First-principles data

Formula & Symmetry & Theory & Result \\
\hline
Y9Pt13 & C2/m & r²SCAN & nearest neighbours (Y–Pt) 2.83 Å; nearest neighbours (Pt–Pt) 2.88 Å \\
Na7USe6 & R3 & r²SCAN+rVV10 & nearest neighbours (U–Se) 2.77 Å; nearest neighbours (Na–Se) 2.80 Å \\
La3Ga3Al2 & Cmcm & r²SCAN & nearest neighbours (Ga–Ga) 2.45 Å; nearest neighbours (Ga–Al) 2.54 Å; nearest neighbours (La–Ga) 3.19 Å; nearest neighbours (La–Al) 3.26 Å \\
CN$_2$NdO$_2$Tb & P3m1, No. 156 & r²SCAN & nearest neighbours (C–N) 1.23 Å; nearest neighbours (Tb–O) 2.27 Å; nearest neighbours (Nd–O) 2.31 Å \\